Calculated properties

[HSE] CsTlCaSi4O10 in P-1: computed direct gap Eg^dir = 5.27 eV
[r²SCANh] Ta6Ba4O19 in No. 197: computed direct gap Eg^dir = 3.25 eV, density = 7.27 g/cm^3, E_hull (compound itself excluded from the hull) = 38 meV atom⁻¹
[HSE] TaCu3Se2S2 in No. 35: computed direct gap Eg^dir = 3.24 eV, density = 5.43 g/cm^3, E_hull (compound itself excluded from the hull) = -1 meV atom⁻¹
[HSE] RbTaP2O8 in No. 147: computed direct gap Eg^dir = 5.42 eV